* Sr$_4$Zn (space group No. 139): DFT (PBEsol) K$_0$ 17 GPa
* Sr$_4$AgAs (space group No. 10): r²SCAN+D3(BJ) lowest zone-centre optic mode frequency (negative when imaginary) 39.56 1/cm
* Sc$_2$ZnSnN$_4$ (space group No. 6): WC (remark: doubtful: it includes the strain energy of another functional's geometry) E$_f$ -0.9 eV per atom
* Cu$_3$In (space group No. 194): HISS+SOC density of states within about 0.2 eV of the Fermi energy 0.265 states/eV per atom
* SbS$_2$ (space group No. 12): rev-vdW-DF2 highest Γ-point phonon frequency of the simulation cell 446.6 1/cm
* Bi$_2$As$_3$P$_3$S$_{12}$ (space group No. 6): r²SCAN+D3(BJ) As–neighbour distance averaged over the 3 closest atoms 2.376 Å, P–neighbour distance averaged over the 3 closest atoms 2.253 Å
* TlPbGaF6 (space group P3): hybrid DFT (HSE06) (remark: doubtful: it relaxed to a cell whose proportions differ from the given one's by over 8%; without LO-TO splitting) top zone-centre optical mode 513 1/cm
* V3Pt5 (space group Amm2): hybrid DFT (HSE06) average volume per atom 14 Å³ per atom
* LaCoNiAs2 (space group I-4m2): MACE-MPA-0 (machine-learned potential) average volume per atom 17 Å³ per atom
* Y3O4I (space group P4/mmm): DFT (PBEsol) harmonic mean of the directional hole effective masses 1.139 m_0, G$_H$ 28.29 GPa, Young's modulus (Voigt–Reuss–Hill average) 74.51 GPa, stiffness matrix element C11 188.8 GPa, stiffness matrix element C12 66.68 GPa
* KYSSe (space group R3m): MACE-MPA-0 (machine-learned potential) stiffness matrix element C44 20.98 GPa, isotropic Poisson ratio (VRH) 0.232, longitudinal wave velocity of the polycrystalline aggregate 4.386 km s⁻¹, transverse elastic wave velocity in the polycrystal 2.593 km s⁻¹, θ$_D$ from elastic constants 281.8 K
* Ta8Pd (space group I4/mmm): hybrid DFT (HSE06) average volume per atom 18 Å³ per atom
* lead telluride (space group No. 194), +1.6% [11$\bar{2}$0] uniaxial strain, lateral dimensions fixed: DFT-LDA E(ε) − E(0) 1.415 meV atom⁻¹, σ$_{uniaxial}$ (tensile > 0) 0.888 GPa
* LiRbTe (space group No. 216): DFT (PBEsol) E$_f$ -0.8 eV per atom
* ordered In$_{0.6}$Al$_{0.4}$P$_{0.6}$Sb$_{0.4}$ (space group No. 160), +2.25% shear deformation between [11$\bar{2}$0] and [0001]: SevenNet-0 (machine-learned potential) E(ε) − E(0) 0.640 meV atom⁻¹, tangential stress 0.315 GPa
* ordered MgHf$_{0.5}$Zr$_{0.5}$N$_2$ (space group No. 10), (010)-plane biaxial strain: +1.2%: DFT (r2SCAN) E(ε) − E(0) 4.349 meV atom⁻¹, mean in-plane normal stress in the tension-positive convention 5.269 GPa